When NbWS2Se2 (P-6m2) is calculated with GFN1-xTB (tight binding), the average DOS within approximately ±0.4 eV of the Fermi level is 0.583 states/eV per atom.
When ZrFe6Si3Ge3 (P3m1) is calculated with PBEsol (remark: not the ground state), the average DOS within approximately ±0.4 eV of the Fermi level is 0.916 states/eV per atom, the spin polarization around the Fermi energy is -41.89 %, the maximum local spin moment is 1.314 μ_B and the ΔE_mix vs. P6/mmm ZrFe6Ge6 and P6/mmm ZrFe6Si6 is 12.09 meV per atom.
When a germanium dopant on an indium site (Ge_In) (site 3 of 5) in ordered In2.5Al0.5NSb2 (Pm) (20% Ge doping) is calculated with PBEsol, the average DOS within approximately ±0.4 eV of the Fermi level is 0.280 states/eV per atom.
We ran MS2 on Ag9GaSn2 (P-3m1) and found that its average DOS within approximately ±0.4 eV of the Fermi level is 0.314 states/eV per atom.
We ran PBE on Sn substituting for Al (site 1 of 4) in Al4HfZrC5 (Cm) (1 in 12) and found that its average DOS within approximately ±0.4 eV of the Fermi level is 0.101 states/eV per atom.
We ran PBEsol on In substituting for Au in ScAuSi (P-6m2) (1 in 8) and found that its average DOS within approximately ±0.4 eV of the Fermi level is 0.390 states/eV per atom.
When an atomically thin sheet of NbMoS3Se is calculated with PBE, the average DOS within approximately ±0.4 eV of the Fermi level is 0.458 states/eV per atom.
We ran PBEsol on a neutral Sb-on-As antisite in BAlAsSb (Pmm2) (32-atom cell) and found that its average DOS within approximately ±0.4 eV of the Fermi level is 0.106 states/eV per atom.
We ran PBE on Zr5AgSb3 (P63/mcm) and found that its average DOS within approximately ±0.4 eV of the Fermi level is 0.658 states/eV per atom.
When a neutral titanium-on-molybdenum antisite (Ti_Mo) in TiMoS4 (P-6m2) (periodic cell with 24 atoms) is calculated with LDA, the average DOS within approximately ±0.4 eV of the Fermi level is 0.478 states/eV per atom.
When a neutral carbon interstitial (C_i) in iridium (periodic cell with 27 atoms) is calculated with LDA, the average DOS within approximately ±0.4 eV of the Fermi level is 0.930 states/eV per atom.
When WVO4 (P-6m2) is calculated with r2SCAN, the average DOS within approximately ±0.4 eV of the Fermi level is 0.171 states/eV per atom, the spin polarization around the Fermi energy is -42.37 % and the maximum local spin moment is 0.626 μ_B.